Within DD-PBE0 on HSE06 geometries, Se on O's site in beta-Ga2O3 (C2/m) (charge +3, spin 1/2, on the O site with 3 Ga at a mean 1.91 Å, about C1 symmetry, nucleus: Se with 1 O at 1.78 Å and 3 Ga at 2.51 to 2.89 Å, part of the defect and with the most spin) (remark: this charge is never the stable one; the isotropic part lacks core polarization) is found to have an isotropic ⁷⁷Se hyperfine coupling a of 35.2 MHz and an axial ⁷⁷Se hyperfine coupling b (A∥ = a + 2b) of 364 MHz.
Within DD-PBE0 on HSE06 geometries, a complex of a substitutional sulfur atom and a substitutional selenium atom (SSi–SeSi) in diamond cubic Si (charge +1, spin 1/2, about C3v symmetry, nucleus: Se with 3 Si at 2.41 Å, part of the defect, 4.19 Å from the atom with the most spin) (remark: probably depends on the cell's size; sensitive to the k-mesh; the isotropic part lacks core polarization) is found to have an isotropic ⁷⁷Se hyperfine coupling a of 491 MHz and an axial ⁷⁷Se hyperfine coupling b (A∥ = a + 2b) of 4.73 MHz.
Within HSE, a complex of nitrogen at the arsenic position and selenium at the arsenic position (NAs–SeAs) in ZB GaAs (charge 0, spin 1/2, about Cs symmetry, nucleus: Se with 4 Ga at 2.53 to 2.70 Å, part of the defect, 2.7 Å from the atom with the most spin) (remark: this charge is never the stable one; the cell is far too small for this state; rough, as it's sensitive to the k-mesh; the isotropic part lacks core polarization; in a test radical the isotropic part was over 25% off the all-electron value) is found to have an isotropic ⁷⁷Se hyperfine coupling a of 67.6 MHz and an axial ⁷⁷Se hyperfine coupling b (A∥ = a + 2b) of 5.61 MHz.